DFT results

Calculations on a surface In atom (bonded to 3 As, and to Cl of the adsorbate; 0.5 Å below the adsorbate-free surface's top heavy atom) beside intact adsorbed MoO2Cl2 on bare, unpassivated (110) In0.5Ga0.5As (coverage 0.69 × 10¹⁴ cm⁻²) with r2SCAN ΔSCF on r2SCAN+rVV10 geometries (remark: its lab check passed, but had no case like this; the alloy is an ordered stand-in) yield a binding energy offset of the indium 3d5/2 photoemission peak from the substrate's own peak of 0.20 eV, an initial-state component of the In 3d5/2 binding energy shift with respect to the substrate line of -0.02 eV and a core-hole screening contribution to the In 3d5/2 BE shift relative to the substrate signal of 0.22 eV.
With r2SCAN ΔSCF on r2SCAN+rVV10 geometries, we obtain for a surface In atom (bonded to 5 O, and to N of the adsorbate; 0.9 Å below the adsorbate-free surface's top heavy atom; one of 2 alike) beside intact adsorbed Hf(NEtMe)4 on pristine bixbyite-type In2O3(111) (coverage 0.56 × 10¹⁴ cm⁻²) (remark: its lab check passed, but had no case like this) a binding energy offset of the indium 3d5/2 photoemission peak from the substrate's own peak of 0.09 eV, an initial-state component of the In 3d5/2 binding energy shift with respect to the substrate line of 0.11 eV and a core-hole screening contribution to the In 3d5/2 BE shift relative to the substrate signal of -0.02 eV.
Calculations on an In atom (in C2H6In; bonded to 2 C, and to 2 O of the surface) of the adsorbed product of the step O-H* + InMe3 → O-InMe2* + CH4 on AlN(10-10) slab with each top Al terminated by a single OH and each top N by a single H (coverage 1.08 × 10¹⁴ cm⁻²) with r2SCAN ΔSCF on r2SCAN+rVV10 geometries (remark: not checked against measurements; the surface is metastable, as it has a lower form; the product may have lower forms) yield an In 3d5/2 binding energy shift relative to In bonded to 3 C in gas-phase trimethylindium of -1.24 eV, an initial-state contribution to the In 3d5/2 core-level shift relative to In bonded to 3 C in gaseous InMe3 of -0.29 eV and a final-state (screening) contribution to the In 3d5/2 core-level shift relative to In bonded to 3 C in gaseous InMe3 of -0.95 eV.
Calculations on an In atom (bonded to 3 N, and to O of the surface) of intact adsorbed In(NMe2)3 on hydroxylated α-Al2O3(0001) (15.3 bridging OH/nm²) (coverage 0.73 × 10¹⁴ cm⁻²) with HSE06 ΔSCF on r2SCAN+rVV10 geometries (remark: not checked against measurements) yield a core-level In 3d5/2 binding-energy shift (relative to In bonded to 3 N in gaseous In(NMe2)3) of -1.06 eV.
With r2SCAN ΔSCF on r2SCAN+rVV10 geometries, we obtain for an In atom (bonded to 3 Cl) of intact adsorbed InCl3 on bare TiN(100) (coverage 0.86 per nm²) (remark: not checked against measurements; partly dissociated, with a bond stretched by over 18%; a charge-transfer final state, so the main line may lie higher) an EB(In 3d5/2) + Φ(adsorbate-free surface) − EB(In 3d5/2 of In bonded to 3 Cl in gas-phase InCl3) of -5.36 eV and a final-state (FS) term of the In 3d5/2 CLS (ref. In bound to 3 Cl in InCl3 gas, adsorbate-free surface WF added) of -1.77 eV.
With r2SCAN ΔSCF on r2SCAN+rVV10 geometries, we obtain for an In atom (in C2H6In; bonded to 2 C, and to 2 O of the surface) of reacted InMe3 (split into C2H6In (on O) and CH3 (on Ge)) on Ge(100)-(2×1):H,OH with one of each on every dimer and all OH along the same edge of the row (coverage 0.78 × 10¹⁴ cm⁻²) (remark: not checked against measurements; other products may be lower) an In 3d5/2 binding energy shift relative to In bonded to 3 C in gas-phase trimethylindium of -0.92 eV, an initial-state contribution to the In 3d5/2 core-level shift relative to In bonded to 3 C in gaseous InMe3 of 0.54 eV and a final-state (screening) contribution to the In 3d5/2 core-level shift relative to In bonded to 3 C in gaseous InMe3 of -1.46 eV.
Calculations on an In atom (in C2H6In; bonded to 2 C, and to 2 O of the surface) of the adsorbed product of the step InMe3 → InMe2* + Me* on adsorbate-free wurtzite-type ZnO(10-10) (coverage 0.75 × 10¹⁴ cm⁻²) with r2SCAN ΔSCF on r2SCAN+rVV10 geometries (remark: not checked against measurements; the product may have lower forms) yield an In 3d5/2 binding energy shift relative to In bonded to 3 C in gas-phase trimethylindium of -0.53 eV, an initial-state contribution to the In 3d5/2 core-level shift relative to In bonded to 3 C in gaseous InMe3 of 0.77 eV and a final-state (screening) contribution to the In 3d5/2 core-level shift relative to In bonded to 3 C in gaseous InMe3 of -1.30 eV.
Calculations on a surface In atom (bonded to 3 P, and to I of the adsorbate; 0.2 Å below the adsorbate-free surface's top heavy atom; one of 2 alike) beside reacted SiH2I2 (split into H2ISi (on In and P) and I (on In)) on bare, unpassivated (110) InP (coverage 0.68 × 10¹⁴ cm⁻²) with PBEsol ΔSCF on r2SCAN+rVV10 geometries (remark: its lab check passed, but had no case like this; other products may be lower) yield a binding energy offset of the indium 3d5/2 photoemission peak from the substrate's own peak of 0.13 eV.